- 4H-silicon carbide, nearest-neighbor B_Si–Mg_Si pair, Si_k–Si_k site pair, M(q = +1) = 2 μ_B, M(q = 0) = 3 μ_B: DD-r2SCAN (remark: the spin is unsure; a lower electronic state was found; such values missed their lab check) full width at half maximum of the emission band at 0 K for electron capture at charge +1 0.51 eV
- monoclinic ZrO2 in P21/c, Bi on Zr's site, net spin 0 μB at charge +1 and 1 μB at charge 0: r2SCAN meta-GGA (remark: one charge is never the lowest (negative U); such values missed their lab check) full width at half maximum of the emission band at 0 K for electron capture at charge +1 0.60 eV
- alpha-aluminum oxide in R-3c, Mo_Al, total magnetization (μB): 1 for q = -2, 0 for q = -3: DD-r2SCAN (remark: such values missed their lab check) emission bandwidth at 0 K for hole capture by a center of charge -3 0.73 eV
- diamond cubic Si in Fd-3m, C on Si's site next to S on Si's site, net spin 1 μB at charge +1 and 0 μB at charge 0: DD-r2SCAN (remark: such values missed their lab check) full width at half maximum of the emission band at 0 K for electron capture at charge +1 0.15 eV, emission bandwidth at 0 K for hole capture by a center of charge 0 0.15 eV
- monoclinic HfO2 in P21/c, Si on Hf's site next to W on Hf's site, net spin 2 μB at charge 0 and 1 μB at charge -1, in a metastable form at charge -1: HSE06 hybrid DFT (remark: the host also self-traps holes; such values missed their lab check) emission bandwidth at 0 K for hole capture by a center of charge -1 0.48 eV
- rutile (titania), Re_Ti, total magnetization (μB): 0 for q = +3, 1 for q = +2: DD-r2SCAN (remark: depends on the cell's size; the host also self-traps holes; such values missed their lab check) emission bandwidth at 0 K for hole capture by a center of charge +2 0.51 eV